compound & space group & case & theory & remark & result & lab value \\
\hline
Y₃Pd₂Ga & #123 & - & DFT (r2SCAN) & - & density 6.934 g/cm³; mean distance to the nearest neighbour 3.033 Å; lattice constant a 3.505 Å; lattice constant c 10.71 Å; mean distance from the Ga site to its 14 nearest neighbours 3.284 Å & - \\
NbMoS₂Se₂ & #187 & - & r²SCAN+rVV10 & - & density 5.662 g/cm³; mean distance to the nearest neighbour 2.501 Å; lattice constant a 3.324 Å; lattice constant c 12.60 Å; mean distance from the Nb site to its 6 nearest neighbours 2.472 Å & - \\
CoIrGe2Si2 & R-3m & - & DFT (r2SCAN) & - & density 8.443 g/cm³; mean distance to the nearest neighbour 2.357 Å; lattice constant a 3.905 Å; lattice constant c 20.22 Å; mean distance from the Ir site to its 8 nearest neighbours 2.530 Å & - \\
CuPtAg₄ & #12 & - & DFT (r2SCAN) & - & density 11.95 g/cm³; mean distance to the nearest neighbour 2.794 Å; lattice constant a 4.913 Å; lattice constant b 8.531 Å; lattice constant c 4.881 Å; β of the conventional cell 110.4 ° & - \\
CaAuZn₂Sn & #107 & - & DFT (r2SCAN) & - & density 7.542 g/cm³; mean distance to the nearest neighbour 2.759 Å; lattice constant a 4.281 Å; lattice constant c 11.69 Å; mean distance from the Sn site to its 5 nearest neighbours 2.702 Å & - \\
ReMo₂Mn & #216 & - & DFT (r2SCAN) & not the ground state; doubtful & density 12.15 g/cm³; mean distance to the nearest neighbour 2.678 Å; lattice constant a 6.186 Å; mean distance from the Re site to its 8 nearest neighbours 2.678 Å & - \\
Ta₂Pd₅RuSi₄ & #139 & - & DFT (r2SCAN) & - & density 10.71 g/cm³; mean distance to the nearest neighbour 2.575 Å; lattice constant a 4.108 Å; lattice constant c 20.35 Å; mean distance from Ru to its 13 nearest neighbours 2.706 Å; mean distance from Pd to its 13 nearest neighbours 2.786 Å & - \\
L12 CrPt₃ & #221 & ε_biax = +0.75% in the (110) plane & DFT (r2SCAN) & - & density 17.74 g/cm³; mean distance to the nearest neighbour 2.738 Å; shortest distance from Pt to its first shell of neighbours 2.738 Å; longest distance from Pt to its first shell of neighbours 2.776 Å; strain normal to the (110) plane -0.638 % & - \\
SbSeI & #186 & - & rev-vdW-DF2 & - & density 5.481 g/cm³; mean distance to the nearest neighbour 2.944 Å; lattice constant a 4.133 Å; lattice constant c 13.42 Å; mean distance from the I site to its 3 nearest neighbours 3.200 Å & SbSeI (Pnma): density = 5.88 g/cm³ (298 K, X-ray) \\
Ga₃InNAs₃ & #25 & - & DFT (r2SCAN) & - & density 5.668 g/cm³; mean distance to the nearest neighbour 2.331 Å; lattice constant a 3.879 Å; lattice constant b 3.882 Å; lattice constant c 10.95 Å; mean distance from the In site to its 4 nearest neighbours 2.574 Å & - \\
RhCu2 & P-62m & - & DFT (r2SCAN) & - & density 10.03 g/cm³; mean distance to the nearest neighbour 2.518 Å; lattice constant a 7.220 Å; lattice constant c 2.530 Å; mean distance from the Rh site to its 11 nearest neighbours 2.576 Å & - \\
TiMo5 & P-3m1 & - & DFT (r2SCAN) & - & density 9.372 g/cm³; mean distance to the nearest neighbour 2.711 Å; lattice constant a 4.456 Å; lattice constant c 5.437 Å; mean distance from the Ti site to its 8 nearest neighbours 2.728 Å & - \\
CsNaCdS₂ & #156 & - & DFT (r2SCAN) & - & density 3.861 g/cm³; mean distance to the nearest neighbour 2.787 Å; lattice constant a 4.460 Å; lattice constant c 8.300 Å; mean distance from the Na site to its 7 nearest neighbours 2.918 Å & - \\
TiTaSi & #129 & - & DFT (r2SCAN) & - & density 8.608 g/cm³; mean distance to the nearest neighbour 2.604 Å; lattice constant a 3.738 Å; lattice constant c 7.091 Å; mean distance from the Ta site to its 8 nearest neighbours 2.674 Å & - \\
Ti₆Nb₂PdPt₃ & #107 & - & DFT (r2SCAN) & - & density 10.01 g/cm³; mean distance to the nearest neighbour 2.729 Å; lattice constant a 4.577 Å; lattice constant c 18.45 Å; mean distance from Pd to its 14 nearest neighbours 2.933 Å; mean distance from Pt to its 14 nearest neighbours 2.931 Å & - \\
GaAlPSb & #26 & - & DFT (r2SCAN) & - & density 4.231 g/cm³; mean distance to the nearest neighbour 2.450 Å; lattice constant a 4.090 Å; lattice constant b 7.091 Å; lattice constant c 6.751 Å; mean distance from the P site to its 4 nearest neighbours 2.405 Å & - \\
CaLaGa₄ & #44 & - & DFT (r2SCAN) & doubtful: two programs disagree under PBEsol & density 5.730 g/cm³ & - \\
Ag₂Bi₂S₃Se & #5 & - & DFT (r2SCAN) & - & density 7.115 g/cm³; mean distance to the nearest neighbour 2.682 Å; lattice constant a 13.50 Å; lattice constant b 4.151 Å; lattice constant c 6.883 Å; β of the conventional cell 101.7 ° & - \\
Al₃B₂P₃N₂ & #160 & - & DFT (r2SCAN) & - & density 2.759 g/cm³; mean distance to the nearest neighbour 1.944 Å; lattice constant a 3.330 Å; lattice constant c 42.02 Å & - \\
NbMo₅ & #65 & - & DFT (r2SCAN) & - & density 9.922 g/cm³; mean distance to the nearest neighbour 2.737 Å; lattice constant a 4.484 Å; lattice constant b 9.518 Å; lattice constant c 4.491 Å; mean distance from the Nb site to its 8 nearest neighbours 2.757 Å & - \\
A7 P & #166 & - & DFT (PBEsol) & - & density 3.406 g/cm³; mean distance to the nearest neighbour 2.308 Å; lattice constant a 3.441 Å; lattice constant c 8.838 Å; mean distance from the P site to its 6 nearest neighbours 2.485 Å & P (P4 molecular solid): density = 1.82 g/cm³ (298 K) \\
Ti₂ZnGa₃ & #166 & - & DFT (r2SCAN) & - & density 6.801 g/cm³; mean distance to the nearest neighbour 2.642 Å; lattice constant a 5.083 Å; lattice constant c 12.12 Å; mean distance from the Ti site to its 16 nearest neighbours 2.987 Å & - \\
W6PtAg & Pm-3 & - & DFT (r2SCAN) & - & density 18.46 g/cm³; mean distance to the nearest neighbour 2.572 Å; lattice constant a 5.020 Å; mean distance from the W site to its 14 nearest neighbours 2.917 Å & - \\
ZnS & P42/mnm & - & DFT (r2SCAN) & - & density 3.934 g/cm³; mean distance to the nearest neighbour 2.306 Å; lattice constant a 6.550 Å; lattice constant c 3.835 Å; mean distance from the S site to its 4 nearest neighbours 2.338 Å & ZnS (wurtzite, P63mc): density = 4 g/cm³ (specific gravity) \\
Nb₄Ir & #87 & - & DFT (r2SCAN) & - & density 10.93 g/cm³; mean distance to the nearest neighbour 2.790 Å; lattice constant a 7.183 Å; lattice constant c 3.321 Å; mean distance from the Ir site to its 8 nearest neighbours 2.808 Å & - \\
CaZrHf2O7 & C2 & - & DFT (r2SCAN) & - & density 5.889 g/cm³; mean distance to the nearest neighbour 2.000 Å; lattice constant a 6.846 Å; lattice constant b 9.189 Å; lattice constant c 5.452 Å; β of the conventional cell 99.22 ° & - \\
Be₂Sn₂BiSb₃ & #5 & - & DFT (r2SCAN) & - & density 5.976 g/cm³; mean distance to the nearest neighbour 2.565 Å; lattice constant a 13.73 Å; lattice constant b 6.114 Å; lattice constant c 6.128 Å; β of the conventional cell 116.4 ° & - \\
HgZn₂In₂O₆ & #160 & - & hybrid DFT (HSE06) & - & density 7.281 g/cm³; mean distance to the nearest neighbour 2.045 Å; lattice constant a 3.446 Å; lattice constant c 43.72 Å; mean distance from the Hg site to its 4 nearest neighbours 2.236 Å & - \\
Sn₃Se₂I₂ & #12 & - & r²SCAN+rVV10 & - & density 5.332 g/cm³; mean distance to the nearest neighbour 2.913 Å; lattice constant a 14.02 Å; lattice constant b 4.295 Å; lattice constant c 8.035 Å; β of the conventional cell 98.71 ° & - \\
TiPt₂Se₅Te & #8 & - & r²SCAN+D3(BJ) & - & density 7.626 g/cm³; mean distance to the nearest neighbour 2.509 Å; lattice constant a 6.269 Å; lattice constant b 10.96 Å; lattice constant c 6.404 Å; β of the conventional cell 108.2 ° & - \\
Cd₅MgSe₃Te₃ & #156 & - & DFT (r2SCAN) & - & density 5.267 g/cm³; mean distance to the nearest neighbour 2.687 Å; lattice constant a 4.475 Å; lattice constant c 21.92 Å; mean distance from the Mg site to its 4 nearest neighbours 2.718 Å & - \\
ZrNiCuAl & #164 & - & DFT (r2SCAN) & - & density 6.706 g/cm³; mean distance to the nearest neighbour 2.513 Å; lattice constant a 4.141 Å; lattice constant c 8.018 Å; shortest distance from Ni to another atom 2.483 Å & - \\